{"compound": "CrMnTe2", "space_group": "P-3m1", "system": "(11-20) surface, 6.1 Å film", "method": "PBEsol", "mean distance to the nearest neighbour [Å]": 2.662, "distance between the film's outermost nuclei [Å]": 4.188, "shortest distance between two atoms [Å]": 2.638}
{"compound": "tantalum(IV) carbide (TaC)", "system": "(110)-oriented film, around 9 angstroms thick, outermost tantalum swapped out for niobium", "method": "PBEsol", "mean distance to the nearest neighbour [Å]": 2.155, "height between the outermost atoms [Å]": 7.875, "distance from a replaced site to the nearest atom of the rest of the film [Å]": 2.089}
{"compound": "Zr2PtCu", "system": "(110)-oriented film, around 9 angstroms thick, outermost copper swapped out for lithium", "method": "PBEsol", "mean distance to the nearest neighbour [Å]": 2.818, "height between the outermost atoms [Å]": 9.069, "distance from a replaced site to the nearest atom of the rest of the film [Å]": 3.112}
{"compound": "FeCo2Pt(010)", "space_group": "C2/m", "system": "t_film = 5.2 Å", "method": "LDA", "mean distance to the nearest neighbour [Å]": 2.374, "distance between the film's outermost nuclei [Å]": 3.825, "shortest distance between two atoms [Å]": 2.312}
{"compound": "TaWN2(11-20)", "space_group": "P-6m2", "system": "t_film = 8.7 Å", "method": "r2SCAN", "mean distance to the nearest neighbour [Å]": 2.120, "distance between the film's outermost nuclei [Å]": 7.169, "shortest distance between two atoms [Å]": 2.031}
{"compound": "RbLuSe2", "space_group": "R-3m", "system": "(11-20) surface, 8.3 Å film", "method": "PBE", "mean distance to the nearest neighbour [Å]": 2.900, "distance between the film's outermost nuclei [Å]": 7.030, "shortest distance between two atoms [Å]": 2.661}
{"compound": "GeSiCSn(11-20)", "space_group": "P3m1", "system": "t_film = 3.7 Å", "method": "PBEsol", "mean distance to the nearest neighbour [Å]": 1.996, "distance between the film's outermost nuclei [Å]": 2.921, "shortest distance between two atoms [Å]": 1.776}
{"compound": "InTe", "space_group": "P63/mmc", "system": "(10-10) surface, 11.2 Å film", "method": "PBE", "mean distance to the nearest neighbour [Å]": 3.069, "distance between the film's outermost nuclei [Å]": 9.853, "shortest distance between two atoms [Å]": 3.037}